Q: What does HSE06-D3//r2SCAN+rVV10 give for SiMe3(OMe) adsorbed on amorphous SiO2 with 4.1 F per nm² (molecular adsorption, coverage 0.69 nm⁻²) (remark: not checked against measurements; one small patch, and a learned potential made the glass; the surface is metastable, as it has a lower form)?
A: The ΔE_ads (negative means binding) is -0.72 eV.

Q: What does RPBE-D3//r2SCAN+rVV10 give for SiCl4 adsorption on fluorinated monoclinic HfO2(001), bridging F coverage 7.6 nm⁻² (molecular adsorption, coverage 0.95 nm⁻²) (remark: not checked against measurements; one of several forms of this termination; the surface is metastable, as it has a lower form; at best metastable, as a reacted form is lower in r2SCAN+rVV10)?
A: The ΔE_ads (negative means binding) is -0.40 eV.

Task: estimate the r2SCAN+rVV10 result for SiH3 on the Ru(0001) surface covered by one monolayer of H occupying fcc threefold hollows (molecular adsorption, coverage 0.99 nm⁻²) (remark: not checked against measurements; a bond of the surface opens).
Answer: ΔE_ads (negative means binding) -1.95 eV

Task: estimate the ωB97M-V//r2SCAN+rVV10 result for SiH2 adsorbed on bare α-Al2O3(0001) (coverage 0.73 per nm², intact) (remark: not checked against measurements; at best metastable, as a reacted form is lower in r2SCAN+rVV10).
Answer: ΔE_ads (negative means binding) -2.24 eV